Compound, System, Theory, Shortest distance from the molecule's Cl to the surface's Pt [Å], Shortest distance from the molecule's Mo to the surface's Pt [Å], "z(Mo, precursor) − z(top heavy atom, undisturbed layer) [Å]", sum of the Bader net atomic charges over the adsorbed molecule [e]
bare Pt(111), "MoCl5 adsorbed on a full inhibitor layer of bis(dimethylamino)dimethylsilane (bound by SiMe2(NMe2)2 → SiC6H17N2* + ½ H2; 1.2 per nm²), 1.67 nm² cell", r²SCAN+rVV10, 2.41, 2.53, -2.6, -0.76